Computed values

- CdPbSe$_2$ (#12), In$_\text{Pb}$ center (site 1 of 2), 1 in 12: r²SCAN substitution energy 0.51 eV
- Ni7In3 (C2/m), (100) surface, 6.5 Å film: r²SCAN mean distance to the closest neighbouring atom 2.547 angstrom, z$_{max}$ − z$_{min}$ of the slab's atomic positions 5.261 angstrom, smallest interatomic separation 2.446 angstrom
- (101) delta′-NTi$_2$ surface, 11.2 Å film: LDA calculated E$_g$ 0.00 eV
- Ca3Mg2Al7, (100) film, about 14 Å thick (on the ordered crystal's own axes), with Cd for the outermost Al: r²SCAN (remark: doubtful: a label or description may not fit the structure that was computed) work function φ 3.46 eV